First-principles data

methylated a-SiO₂ (SiOCH model) with 2.8 Si-CH₃ and 1.4 OH per nm², benzoic acid adsorbed, 1.45 nm² surface unit cell by transition-state theory on HSE06-D3(BJ)//r2SCAN+rVV10 (remark: not checked against measurements; one patch of a glass that a learned potential made; the slab may have a lower form) => activation energy for molecular desorption from the Arrhenius equation at 250 °C 0.83 eV, log10 k_des (k_des in s⁻¹) for desorption of the intact molecule at 150 °C 8.1, log10 k_des (k_des in s⁻¹) for desorption of the intact molecule at 250 °C 10.0, log10 k_des (k_des in s⁻¹) for desorption of the intact molecule at 350 °C 11.3, log10 k_des (k_des in s⁻¹) for desorption of the intact molecule at 450 °C 12.2
a-Si₃N₄ with 4.3 NH₂/nm² and 4.3 NH/nm², MoCl5 adsorbed on a full inhibitor layer of benzoic acid (bound by PhCOOH + NH2* → C7H5O2* + NH3; 4.3 per nm²), 1.16 nm² surface unit cell by transition-state theory on r2SCAN+rVV10 (remark: not checked against measurements; one patch of a glass that a learned potential made; the slab has a lower form; with estimated vibrations) => activation energy for molecular desorption from the Arrhenius equation at 400 °C 0.52 eV, log10 of the prefactor of molecular desorption in s⁻¹ at 400 °C 16.5, log10 k_des (k_des in s⁻¹) for desorption of the intact molecule at 250 °C 11.5, log10 k_des (k_des in s⁻¹) for desorption of the intact molecule at 400 °C 12.7
bare tungsten(110), tetrakis(tert-butoxo)hafnium adsorbed on a full inhibitor layer of butanal (bound by butanal → C4H7O* + ½ H2; 4.0 per nm²), less one molecule per cell,, 1.48 nm² surface unit cell by transition-state theory on rev-vdW-DF2//r2SCAN+rVV10 (remark: not checked against measurements; with estimated vibrations) => activation energy for molecular desorption from the Arrhenius equation at 250 °C 0.84 eV, log10 k_des (k_des in s⁻¹) for desorption of the intact molecule at 150 °C 10.8, log10 k_des (k_des in s⁻¹) for desorption of the intact molecule at 250 °C 12.7